Computed values

According to r²SCAN, Ba₂PdCuZn₆ (Fm-3m) has a CIELAB lightness L* of 80, a CIE 1976 a* coordinate of -2, a CIE b* of -2 and a C* (CIELAB color) of 3.
At the r²SCAN level, V₃Fe₅ (Cmmm) shows a CIELAB lightness L* of 77, a CIE 1976 a* coordinate of 0.00, a CIE b* of -2 and a C* (CIELAB color) of 2.
According to r²SCAN, Co₈IrS₈ (Fm-3m) has a CIELAB lightness L* of 80, a CIE 1976 a* coordinate of -3, a CIE b* of 2 and a C* (CIELAB color) of 4.
According to r²SCAN, Mg₃Zr (Pm-3m) has a CIELAB lightness L* of 72, a CIE 1976 a* coordinate of 4, a CIE b* of -1 and a C* (CIELAB color) of 4.
According to r²SCAN, La₅Ru₂Au (I4/mcm) has a CIELAB lightness L* of 82, a CIE 1976 a* coordinate of 1, a CIE b* of 3 and a C* (CIELAB color) of 3.
At the r2SCAN+rVV10 level, orthorhombic PdSe₂ shows a CIELAB lightness L* of 71, a CIE 1976 a* coordinate of 3, a CIE b* of 2 and a C* (CIELAB color) of 4.
According to r²SCAN, Au₅GaBi (P4/mmm) has a CIELAB lightness L* of 87, a CIE 1976 a* coordinate of 1, a CIE b* of 6 and a C* (CIELAB color) of 6.
At the r2SCAN+rVV10 level, LaGaSb₂ (C222₁) shows a CIELAB lightness L* of 75, a CIE 1976 a* coordinate of 0.00, a CIE b* of -1 and a C* (CIELAB color) of 1.
At the r²SCAN level, Gd₂Fe₂I (P6₃/mmc) shows a CIELAB lightness L* of 69, a CIE 1976 a* coordinate of -1, a CIE b* of 0.00 and a C* (CIELAB color) of 1.
According to r²SCAN, CaAu₃Al₃ (P2₁/m) has a CIELAB lightness L* of 83, a CIE 1976 a* coordinate of 1, a CIE b* of 6 and a C* (CIELAB color) of 6.
According to r²SCAN, Ba₅Si₃F (I4/mcm) has a CIELAB lightness L* of 72, a CIE 1976 a* coordinate of 0.00, a CIE b* of 8 and a C* (CIELAB color) of 8.
At the r²SCAN level, Ag₄AuZn (Amm2) shows a CIELAB lightness L* of 95, a CIE 1976 a* coordinate of -2, a CIE b* of 9 and a C* (CIELAB color) of 9.